{"formula": "gas-phase reaction [BH2I]2 → 2 BH2I", "xc": "a collision-limit estimate on r²SCAN-D4//PBE0-D3(BJ)", "remark": "not checked against measurements", "log10 of the upper-bound first-order rate constant (s⁻¹) in the high-pressure limit at 200 °C": 5.4, "log10 of the upper-bound first-order rate constant (s⁻¹) in the high-pressure limit at 300 °C": 7.6, "log10 of the upper-bound first-order rate constant (s⁻¹) in the high-pressure limit at 400 °C": 9.2}
{"formula": "gas-phase reaction Mn(tfac)2 → Mn(tfac) + tfac", "case": "tfac: trifluoroacetylacetonato", "xc": "a collision-limit estimate on ωB97M-V//PBE0-D3(BJ)", "remark": "not checked against measurements", "log10 of the upper-bound first-order rate constant (s⁻¹) in the high-pressure limit at 200 °C": -30.3, "log10 of the upper-bound first-order rate constant (s⁻¹) in the high-pressure limit at 300 °C": -21.4, "log10 of the upper-bound first-order rate constant (s⁻¹) in the high-pressure limit at 400 °C": -15.2}
{"formula": "the gas-phase reaction AlCl2(NEt2) → AlCl2 + NEt2", "xc": "a collision-limit estimate on ωB97M(2)//PBE0-D3(BJ)", "remark": "not checked against measurements", "log10 of the upper-bound first-order rate constant (s⁻¹) in the high-pressure limit at 200 °C": -23.3, "log10 of the upper-bound first-order rate constant (s⁻¹) in the high-pressure limit at 300 °C": -15.8, "log10 of the upper-bound first-order rate constant (s⁻¹) in the high-pressure limit at 400 °C": -10.5}
{"formula": "gas-phase reaction FeCpCl(CO)2 → FeCp(CO)2 + Cl", "xc": "a collision-limit estimate on ωB97M(2)//PBE0-D3(BJ)", "remark": "not checked against measurements", "log10 of the upper-bound first-order rate constant (s⁻¹) in the high-pressure limit at 200 °C": -17.8, "log10 of the upper-bound first-order rate constant (s⁻¹) in the high-pressure limit at 300 °C": -11.7, "log10 of the upper-bound first-order rate constant (s⁻¹) in the high-pressure limit at 400 °C": -7.4}
{"formula": "gas-phase reaction InMe2(NMe2) → InMe(NMe2) + Me", "xc": "a collision-limit estimate on CCSD(T)//PBE0-D3(BJ)", "remark": "not checked against measurements", "log10 of the upper-bound first-order rate constant (s⁻¹) in the high-pressure limit at 200 °C": -11.2, "log10 of the upper-bound first-order rate constant (s⁻¹) in the high-pressure limit at 300 °C": -6.0, "log10 of the upper-bound first-order rate constant (s⁻¹) in the high-pressure limit at 400 °C": -2.4}
{"formula": "the gas-phase reaction YCp2(CF3) → YCp2 + CF3", "xc": "a collision-limit estimate on ωB97M-V//PBE0-D3(BJ)", "remark": "not checked against measurements", "log10 of the upper-bound first-order rate constant (s⁻¹) in the high-pressure limit at 200 °C": -23.3, "log10 of the upper-bound first-order rate constant (s⁻¹) in the high-pressure limit at 300 °C": -15.9, "log10 of the upper-bound first-order rate constant (s⁻¹) in the high-pressure limit at 400 °C": -10.8}
{"formula": "gas-phase reaction Ru(iPr-amd)2(CO)2 → Ru(iPr-amd)(CO)2 + iPr-amd", "case": "iPr-amd: N,N'-diisopropylacetamidinato", "xc": "a collision-limit estimate on PBE0-D3(BJ)", "remark": "not checked against measurements", "log10 of the upper-bound first-order rate constant (s⁻¹) in the high-pressure limit at 200 °C": -10.1, "log10 of the upper-bound first-order rate constant (s⁻¹) in the high-pressure limit at 300 °C": -4.3, "log10 of the upper-bound first-order rate constant (s⁻¹) in the high-pressure limit at 400 °C": -0.2}
{"formula": "the gas-phase reaction SiH3(SiMe3) → SiH3 + SiMe3", "xc": "a collision-limit estimate on CCSD(T)//PBE0-D3(BJ)", "remark": "not checked against measurements", "log10 of the upper-bound first-order rate constant (s⁻¹) in the high-pressure limit at 200 °C": -17.5, "log10 of the upper-bound first-order rate constant (s⁻¹) in the high-pressure limit at 300 °C": -11.2, "log10 of the upper-bound first-order rate constant (s⁻¹) in the high-pressure limit at 400 °C": -6.9}